- B5AlAs2Sb4 (P3m1): TASK electronic density of states near the Fermi level (within about 0.4 eV) 0.117 states/eV per atom
- NbPtMo2S8 (No. 187): HSE06+D3(BJ) electronic density of states near the Fermi level (within about 0.4 eV) 0.299 states/eV per atom
- HfSSe (No. 156), on the lattice of MoSSe: TASK electronic density of states near the Fermi level (within about 0.4 eV) 0.248 states/eV per atom
- La4Ga2Pb3Ge3 (No. 5): WC electronic density of states near the Fermi level (within about 0.4 eV) 0.496 states/eV per atom
- SrCaY2Au4Zn4 (C2/m), +2.4% biaxial strain in the (001) plane, other dimensions held: HISS (remark: doubtful: the average over energy may be far from the value at the Fermi level itself, and can even change the other way) electronic density of states near the Fermi level (within about 0.4 eV) 0.513 states/eV per atom
- ZrTiMoN3 (No. 149): HSE electronic density of states near the Fermi level (within about 0.4 eV) 0.293 states/eV per atom
- V3AlC2 (No. 194): r²SCAN electronic density of states near the Fermi level (within about 0.4 eV) 0.480 states/eV per atom
- Mg2ZnBe3As3H3 (No. 146): HSE electronic density of states near the Fermi level (within about 0.4 eV) 0.065 states/eV per atom, maximum phonon frequency at Γ (simulation cell) 1572 cm^-1